surface decomposition of CH₃O* to CH₃* + O* on the Si termination of NbSi₂(10-12); optB88-vdW//rev-vdW-DF2 (remark: not checked against measurements; the surface itself rearranges); energy change of the surface reaction, each species adsorbed on its own: -1.32 eV
self-trapped holes (a peroxide at charge +2) in amorphous In-Zn oxide (In:Zn = 1:2), on atoms within a few Å of an O site at the top of the valence band, originally bonded to Zn at 1.93 Å, Zn at 1.97 Å, Zn at 2.00 Å, Zn at 2.03 Å; HSE06 (relaxed in HSE06) (remark: a learned potential made the glass; not checked against measurements, and a related check on crystals missed; one site in one model); effective U of the defect: -0.84 eV
the gas-phase oxidative addition NbCp(CO)3 + NH3 → NbH(NH2)Cp(CO)3; r2SCAN-D4//ωB97X-D3(BJ) (remark: the same calculation in ωB97M-V missed its lab check on activation energies); Δ‡H at 298 K (singlet PES, referenced to separated reactants): 15.5 kJ/mol
gas-phase ion-pair formation e⁻ + GaCl(OMe) → GaCl⁻ + OCH3⁺ (rearranged) + e⁻; ωB97M-V//ωB97X-D3(BJ) (remark: not checked against measurements); Eth (thermochemical, 0 K): 8.36 eV
hydroxylated α-Al2O3(0001), with 15.3 bridging OH per nm², B atom (in BCl2; bonded to 2 Cl, and to O of the surface) of the adsorbed product of the step O-H* + BCl3 → O-BCl2* + HCl, coverage 0.73 per nm²; r2SCAN on r2SCAN+rVV10 geometries (remark: the product may have lower forms); ground-state QTAIM charge of B: 2.16 e
gas-phase reaction CoCp(cod) → Co(cod) + Cp, cod: 1,5-cyclooctadiene; PBE0-D3(BJ) (remark: not checked against measurements); ΔH_diss(298 K) of the bond: 365.8 kJ/mol; reaction entropy change at 298 K, 1 bar: 211 J/(mol K)
AlN(0001), with NH2 on three in four of the top Al atoms and NH3 on the rest, reaction N-H* + Hf(MeCp)2Me(OMe) → N-Hf(MeCp)2(OMe)* + CH4 (Hf(MeCp)2Me(OMe) = methoxo(methyl)bis(methylcyclopentadienyl)hafnium), 1.00 nm² cell; rev-vdW-DF2//r2SCAN+rVV10 (remark: r2SCAN+rVV10 missed its lab check on barriers; an approximate top, which may be no true saddle; the polar slab has an unscreened field; the saddle may be that of another motion); activation energy from the adsorbed state: 2.11 eV; ETS − E(separated reactants): 1.39 eV
bixbyite In₂O₃ [Ia-3], substitutional gold impurity at the indium site, energetically preferred configuration in each charge state; r2SCAN (remark: not checked against measurements); minimum principal component of the elastic dipole tensor, charge state +2, Fermi level at the valence band maximum (positive for expansion): -2.3 eV; intermediate principal value of the elastic dipole tensor (positive = expansive) for charge state +2, Fermi level at the VBM: -2.3 eV; largest elastic dipole eigenvalue at charge +2, Fermi energy at the valence-band maximum (positive if the lattice expands): 0.1 eV
bare Pt(111) surface, one impact of a neutral 6.8 eV Xe atom, 45° off-normal incidence, aimed along a line 1.61 Å from one top-layer Pt atom and 0.84 Å from another, substrate temperature 0 K; r2SCAN molecular dynamics (remark: one trajectory, not a mean); maximum penetration depth of Xe below the topmost surface atom (negative if above it): -2.05 Å; minimum projectile–Pt distance along the trajectory: 2.19 Å; energy of the most energetic Pt recoil in the target: 1.21 eV
second intermediate in the aqueous oxidation of the In-Sb bond of InCl2(H2O)-SbH2 (a cluster model of InSb) by H2O2, 3 further explicit waters, etchant at 1 mol/L, multistep oxidation; at this point: with the bond whole and no new group other than water on the metal after the oxidant has split; ωB97M-V/SMD//B3LYP-D4; WBI of the In–Sb bond to the leaving group: 0.43; intrinsic atomic orbital partial charge on the central indium atom: 1.20 e; leaving-antimony IAO charge: 0.96 e
CuAu-I AlGaAs₂, zinc in an interstitial position, alloy with an ordered atomic arrangement; HSE06 (remark: a lower state may be missing; a charge may not be stable; this method missed its lab check on levels); spectral width of the emission at room temperature (h⁺ capture, initial q = +1): 0.21 eV
amorphous indium-gallium oxide (3:1 In:Ga), O atom (bonded to 3 In; to 3 In and 1 Ga without the defect; 2.56 Å from the defect) at an O vacancy holding one H (charge +1; as H on metal; the missing O was bonded to 4 In; nearest metals In at 2.0 Å, In at 2.4 Å, In at 2.5 Å, In at 2.6 Å and In at 3.2 Å); HSE06 on r2SCAN geometries (remark: such values missed their lab check; a learned potential made the glass); ¹⁷O quadrupole coupling C_Q (eQV_zz/h): 3.42 MHz